reaction 1/2 [RuCl2(CO)3]2(g) + Zn(C2H5)2(g) → Ru(s) + ZnCl2(g) + C2H4(g) + C2H6(g) + 3 CO(g)
functional: ωB97M-V with measured sublimation enthalpies
remark: this method missed its lab check
reaction enthalpy at 298 K: 0.12 eV

gas-phase ligand exchange between Ta(N(CH3)2)5 and SiH2Cl2 giving Ta(N(CH3)2)4Cl and SiH2ClN(CH3)2
functional: transition-state theory with Eckart tunneling on r²SCAN-D4//ωB97X-D3(BJ)
remark: not checked against measurements; overstated, as the saddle lies below the reactants
log10 of the rate constant in cm³ molecule⁻¹ s⁻¹ (100 °C, high-pressure limit): -19.3
log10 of the rate constant in cm³ molecule⁻¹ s⁻¹ (200 °C, high-pressure limit): -18.7
log10 of the rate constant in cm³ molecule⁻¹ s⁻¹ (300 °C, high-pressure limit): -18.3
log10 of the rate constant in cm³ molecule⁻¹ s⁻¹ (400 °C, high-pressure limit): -18.0